First-principles data

Formula	Symmetry	Case	Theory	Remark	Result	experiment
half-Heusler NiZnSb	-	-	r2SCAN with spin–orbit coupling	not checked against measurements	electron-phonon coupling constant λ 0.323; transport EPC constant λ_tr 0.316; ω_log 14.3 meV	-
MoIr3	P63/mmc	-	r2SCAN with spin–orbit coupling	not checked against measurements	electron-phonon coupling constant λ 0.400; a-axis transport EPC constant 0.404; transport EPC constant λ_tr (c axis) 0.422; ω_log 18.8 meV	-
nickel monosilicide	Pmmn	cell chosen so that a < b	DFT (PBEsol)	not checked against measurements	electron-phonon coupling constant λ 0.202; a-axis transport EPC constant 0.298; b-axis transport EPC constant 0.253; transport EPC constant λ_tr (c axis) 0.200; ω_log 21.3 meV	-
face-centered cubic lithium	-	-	RPBE	not checked against measurements	electron-phonon coupling constant λ 0.367; transport EPC constant λ_tr 0.370; ω_log 18.9 meV	Li (phase not stated): electron–phonon coupling constant 0.4 (recommended thermodynamic lambda)
Ti2InC MAX phase	-	-	RPBE	not checked against measurements	electron-phonon coupling constant λ 0.128; a-axis transport EPC constant 0.146; transport EPC constant λ_tr (c axis) 0.136; ω_log 29.3 meV	-
Ni3Sn	P63/mmc	-	RPBE	not checked against measurements	electron-phonon coupling constant λ 0.159; a-axis transport EPC constant 0.167; transport EPC constant λ_tr (c axis) 0.165; ω_log 16.4 meV	-
W2CoB2	Immm	-	DFT (PBEsol)	not checked against measurements	electron-phonon coupling constant λ 0.311; a-axis transport EPC constant 0.342; b-axis transport EPC constant 0.362; transport EPC constant λ_tr (c axis) 0.353; ω_log 29.0 meV	-
C15 Al2Lu	-	-	DFT (r2SCAN)	not checked against measurements	electron-phonon coupling constant λ 0.346; transport EPC constant λ_tr 0.356; ω_log 19.8 meV	-
V2B3	Cmcm	-	DFT (r2SCAN)	not checked against measurements	electron-phonon coupling constant λ 0.320; a-axis transport EPC constant 0.327; b-axis transport EPC constant 0.329; transport EPC constant λ_tr (c axis) 0.336; ω_log 42.1 meV	-
A15 Mo3Ge	-	-	r2SCAN with spin–orbit coupling	not checked against measurements	electron-phonon coupling constant λ 0.486; transport EPC constant λ_tr 0.469; ω_log 22.6 meV	electron–phonon coupling constant 0.46 (A15, by McMillan's formula, disordered sample, residual resistivity about 45 uohm cm, mu*=0.1)
cubic rhodium silicide	P213	-	DFT (r2SCAN)	not checked against measurements	electron-phonon coupling constant λ 0.121; transport EPC constant λ_tr 0.121; ω_log 24.1 meV	-
HfNi2Si2	I4/mmm	-	DFT (PBEsol)	not checked against measurements	electron-phonon coupling constant λ 0.291; a-axis transport EPC constant 0.314; transport EPC constant λ_tr (c axis) 0.329; ω_log 18.8 meV	-
Cu3Au-type Mg3In	-	-	DFT (PBEsol)	not checked against measurements	electron-phonon coupling constant λ 0.377; transport EPC constant λ_tr 0.329; ω_log 13.2 meV	-
niobium monosulfide	P-6m2	-	r2SCAN with spin–orbit coupling	not checked against measurements	electron-phonon coupling constant λ 0.608; a-axis transport EPC constant 0.682; transport EPC constant λ_tr (c axis) 0.641; ω_log 23.5 meV	-
Li5Ni3N3	P-62m	-	DFT (r2SCAN)	not checked against measurements	electron-phonon coupling constant λ 0.0803; a-axis transport EPC constant 0.0835; transport EPC constant λ_tr (c axis) 0.0756; ω_log 31.8 meV	-
D022 tantalum trialuminide	-	D0_22 structure	DFT (r2SCAN)	not checked against measurements	electron-phonon coupling constant λ 0.120; a-axis transport EPC constant 0.113; transport EPC constant λ_tr (c axis) 0.138; ω_log 28.0 meV	-
B2 ScRu	-	-	RPBE	not checked against measurements	electron-phonon coupling constant λ 0.416; transport EPC constant λ_tr 0.390; ω_log 17.0 meV	-
Ni5Ga3	Cmmm	with the a axis shorter than b	DFT (PBEsol)	not checked against measurements	electron-phonon coupling constant λ 0.169; a-axis transport EPC constant 0.203; b-axis transport EPC constant 0.197; transport EPC constant λ_tr (c axis) 0.179; ω_log 17.9 meV	-
fluorite-type PtGa2	-	-	RPBE	not checked against measurements	electron-phonon coupling constant λ 0.754; transport EPC constant λ_tr 0.728; ω_log 8.43 meV	-
Heusler Pd2ScAl	-	-	r2SCAN with spin–orbit coupling	not checked against measurements; the phonons aren't converged; the lattice has imaginary phonons at 295 K in one or more functionals	electron-phonon coupling constant λ 0.563; transport EPC constant λ_tr 0.747; ω_log 8.54 meV	-
Li2RhGa	F-43m	-	DFT (PBEsol)	not checked against measurements	electron-phonon coupling constant λ 0.290; transport EPC constant λ_tr 0.306; ω_log 16.7 meV	-
L21 Ni2HfAl	-	-	RPBE	not checked against measurements	electron-phonon coupling constant λ 0.641; transport EPC constant λ_tr 0.701; ω_log 10.1 meV	-
RhBe	Pm-3m	-	DFT (PBEsol)	not checked against measurements	electron-phonon coupling constant λ 0.360; transport EPC constant λ_tr 0.481; ω_log 22.5 meV	-
CaCu4In	F-43m	-	r2SCAN with spin–orbit coupling	not checked against measurements	electron-phonon coupling constant λ 0.351; transport EPC constant λ_tr 0.348; ω_log 14.2 meV	-